{"compound": "CuCrSnSe4", "space_group": "Imma", "method": "r²SCAN shifted to the HSE06 gap", "static refractive index n(0)": 3.48, "high-frequency relative permittivity": 12.1, "refractive index at 589 nm": 3.91, "long-wavelength birefringence": 0.194, "birefringence Δn at 589 nm": 0.065, "direct optical absorption onset E_onset at 1 μm⁻¹ [eV]": 0.68}
{"compound": "NaCu2AsSe4", "space_group": "I-42m", "method": "r2SCAN", "Cu quadrupolar coupling magnitude [MHz]": 3.67, "max. NQR freq. (Cu) [MHz]": 1.83, "arsenic electric field gradient (V_zz) [×10²¹ V/m²]": 1.27, "EFG asymmetry parameter η at the As site": 0.00, "As quadrupolar coupling magnitude [MHz]": 9.57, "max. NQR freq. (As) [MHz]": 4.78}